{"compound": "MgIr2Sn2", "space_group": "P-3m1", "method": "vdW-DF2", "E_f [eV/atom]": -0.2}
{"compound": "manganese disilicide", "space_group": "P6422", "method": "r2SCAN", "calculated energy band gap [eV]": 0.0}
{"compound": "Sr4TeSe3", "space_group": "R-3m", "method": "PET-OMat-S+D3(BJ) (machine-learned potential)", "elastic constant C44 [GPa]": 36.40, "ν_VRH": 0.235, "longitudinal acoustic velocity (polycrystalline average) [km s⁻¹]": 4.065, "v_t (polycrystal) [km s⁻¹]": 2.391, "θ_D from elastic constants [K]": 249.7}
{"compound": "sodium lead tin chloride Na2PbSnCl6", "space_group": "R3", "system": "-2% uniaxial strain parallel to [0001]", "method": "CHGNet 0.3.0 (machine-learned potential)", "V/N [Å³ per atom]": 29}